DFT results

Q: What does PBE give for ZrTi3Si3Ge (Pm, monoclinic) (+3.6% biaxial strain in the (001) plane)?
A: The density of states within about 0.2 eV of the Fermi level is 0.401 states/eV per atom.

Q: What does PBEsol give for yttrium gold copper antimonide (Y2AuCuSb4) (P-4m2, tetragonal) (+3% biaxial strain in the (001) plane, other dimensions held)?
A: The density of states within about 0.2 eV of the Fermi level is 0.331 states/eV per atom, the energy relative to the unstrained cell is 21.94 meV/atom and the mean in-plane stress, positive in tension is 4.873 GPa.

Task: estimate the PBE result for the Ta-Co-Ag compound TaCo2Ag (P4/mmm, tetragonal) (remark: doubtful).
Answer: density of states within about 0.2 eV of the Fermi level 0.167 states/eV per atom

Task: estimate the PBE result for Ge3C (P-4m2, tetragonal).
Answer: density of states within about 0.2 eV of the Fermi level 0.116 states/eV per atom

Task: estimate the rVV10 result for RePBr (P-6m2, hexagonal).
Answer: density of states within about 0.2 eV of the Fermi level 0.894 states/eV per atom

Task: estimate the LDA result for cobalt nickel boride (CoNiB) (Fmmm, orthorhombic) (at 4 GPa).
Answer: density of states within about 0.2 eV of the Fermi level 0.800 states/eV per atom, spin polarisation near the Fermi level -22.12 % and largest spin moment on one atom 0.675 μB

Q: What does r²SCAN give for zirconium titanium molybdenum silicide (ZrTiMo2Si4) (Pmm2, orthorhombic)?
A: The density of states within about 0.2 eV of the Fermi level is 0.565 states/eV per atom.

Q: What does SCAN give for InSbTe3 (Immm, orthorhombic) (at 2 GPa) (remark: doubtful)?
A: The density of states within about 0.2 eV of the Fermi level is 0.350 states/eV per atom.

Q: What does PBEsol give for BaMnAu2 (P4/mmm) (+0.5% biaxial strain in the (110) plane)?
A: The density of states within about 0.2 eV of the Fermi level is 0.669 states/eV per atom, the mean Fermi velocity is 4.787 10⁵ m/s, the spin polarisation near the Fermi level is -42.28 %, the largest spin moment on one atom is 3.877 μB, the energy relative to the unstrained cell is 0.427 meV/atom and the mean in-plane stress, positive in tension is 0.716 GPa.

Task: estimate the r2SCAN+rVV10 result for SbNiS3 (C2/m, monoclinic) (at 4.5 GPa).
Answer: density of states within about 0.2 eV of the Fermi level 0.392 states/eV per atom

Task: estimate the LDA result for WReSTe3 (P3m1).
Answer: density of states within about 0.2 eV of the Fermi level 0.487 states/eV per atom

Task: estimate the SCAN result for tungsten titanium selenide (WTi2Se6) (C2/m, monoclinic).
Answer: density of states within about 0.2 eV of the Fermi level 0.506 states/eV per atom

Task: estimate the LDA result for ZrMoN2 (P-6m2) (-1.5% biaxial strain in the (0001) plane).
Answer: density of states within about 0.2 eV of the Fermi level 0.253 states/eV per atom

Task: estimate the PBE result for molybdenum cobalt silicide (MoCo2Si6) (P-3m1, trigonal) (at 5 GPa).
Answer: density of states within about 0.2 eV of the Fermi level 0.358 states/eV per atom

Q: What does MS2 give for tantalum titanium carbide (Ta3TiC4) (Cmmm, orthorhombic)?
A: The density of states within about 0.2 eV of the Fermi level is 0.305 states/eV per atom.

Q: What does PBEsol give for barium aluminum tin oxide (BaAl2SnO6) (P4/mmm, tetragonal)?
A: The density of states within about 0.2 eV of the Fermi level is 0.189 states/eV per atom.